monoclinic (P21/c) HfO2 with Al on 12.5% of the cation sites, Ti on 6.25% of the cation sites and compensating vacancies on 3.12% of the O sites, stress-free, one quasi-random Hf26Al4Ti2O62 cell / DFT-PBEsol (remark: not checked against measurements) / shortest edge of the pseudocubic cell 5.055 Å / middle edge of the pseudocubic cell 5.089 Å / longest edge of the pseudocubic cell 5.248 Å
P42/nmc-phase Hf0.5Zr0.5O2 with 6.25% Y cation substitution, charge-compensated by vacancies on 1.56% of O sites, plus uncompensated vacancies on another 3.12% of O sites, cell and ions relaxed to zero stress, single Hf15Zr15Y2O61 SQS cell / DFT-PBEsol (remark: not checked against measurements) / shortest edge of the pseudocubic cell 5.072 Å / middle edge of the pseudocubic cell 5.074 Å / longest edge of the pseudocubic cell 5.147 Å
centrosymmetric orthorhombic (Pbcn) HfO2 with Ba dopants on 9.38% of the metal sites and dopant-compensating vacancies on 4.69% of the O sites, cell and ions relaxed to zero stress, single Hf29Ba3O61 SQS cell / DFT-r2SCAN (remark: not checked against measurements) / shortest edge of the pseudocubic cell 5.051 Å / middle edge of the pseudocubic cell 5.198 Å / longest edge of the pseudocubic cell 5.520 Å
antipolar Pbca ZrO2 co-doped with 3.12% Nb on the cation sublattice and 1.56% N on the anion sublattice, cell and ions relaxed to zero stress, single Zr31NbO63N SQS cell / DFT-PBEsol (remark: not checked against measurements) / shortest edge of the pseudocubic cell 5.017 Å / middle edge of the pseudocubic cell 5.067 Å / longest edge of the pseudocubic cell 5.247 Å
centrosymmetric orthorhombic (Pbcn) HfO2 with Sb dopants on 18.8% of the metal sites and dopant-compensating vacancies on 4.69% of the O sites, cell and ions relaxed to zero stress, single Hf26Sb6O61 SQS cell / DFT-PBEsol (remark: not checked against measurements) / shortest edge of the pseudocubic cell 4.983 Å / middle edge of the pseudocubic cell 5.209 Å / longest edge of the pseudocubic cell 5.610 Å
m-phase Hf0.5Zr0.5O2 (P21/c) with a cerium content of 6.25% of all cations, cell and ions relaxed to zero stress, single Hf15Zr15Ce2O64 SQS cell / DFT-r2SCAN / shortest edge of the pseudocubic cell 5.163 Å / middle edge of the pseudocubic cell 5.222 Å / longest edge of the pseudocubic cell 5.341 Å
vacancy-compensated Mg-doped Pca2₁ Hf0.5Zr0.5O2, Mg on 3.12% of cation sites and vacancies on 1.56% of O sites, coherent with the (001) plane of the polar phase at -2% biaxial strain, in its own most stable orientation, one SQS supercell (Zr16Hf15MgO63) / DFT (LDA) (remark: not checked against measurements) / shortest edge of the pseudocubic cell 4.896 Å / middle edge of the pseudocubic cell 5.084 Å / longest edge of the pseudocubic cell 5.212 Å
yttrium-doped tetragonal Hf0.5Zr0.5O2 (space group P42/nmc) with Y on 12.5% of its cation sites and compensating vacancies on 3.12% of its O sites, coherent with the (001) plane of the polar phase at 0% biaxial strain, in its own most stable orientation, one SQS supercell (Hf14Zr14Y4O62) / DFT (LDA) (remark: not checked against measurements; the tetragonal cell is distorted, and is tetragonal only on average) / shortest edge of the pseudocubic cell 5.036 Å / middle edge of the pseudocubic cell 5.059 Å / longest edge of the pseudocubic cell 5.195 Å